Calculated properties

Task: estimate the r2SCAN+rVV10 result for the etch step *Al + *NH + HCl(g) + H2O(g) → *Al-Cl + *NH-H + H2O(g) (HCl splitting its H-Cl bond over Al and NH, with H2O as the proton's relay) on OH- and H-covered (10-10) face of AlN (one OH on each topmost aluminum, one H on each topmost nitrogen) (supercell cross-section 0.93 nm²) (remark: the saddle covers only a later part of the step; the surface is metastable, as it has a lower form).
Answer: Al-Cl distance at the transition state (a bond that the reaction forms) 2.41 Å, O-H distance at the transition state (a bond that the reaction forms) 0.97 Å, N-H distance at the transition state (a bond that the reaction forms) 1.04 Å, chlorine–hydrogen separation in the transition state for the bond that breaks 2.44 Å and oxygen–hydrogen separation in the transition state for the bond that breaks 2.04 Å

Q: What does r2SCAN+rVV10 give for the reaction AlCl3 → AlCl2* + Cl* (dissociative adsorption) on bare Al(111) (1.10 nm² cell)?
A: The transition-state interatomic distance of the Al–Cl bond broken in the reaction is 3.43 Å and the lower bound on the TS imaginary frequency is 32 cm⁻¹.